Computed values

Crystal & Space group & Method & Remark & Energy of mixing from HfO2 and ZrO2 in the P42/nmc structure [meV/atom] \\
\hline
hafnium zirconium oxide HfZrO$_{4}$ & I4$_{1}$/a, no. 88 & WC & doubtful: it includes the strain energy of another functional's geometry & 0.556 \\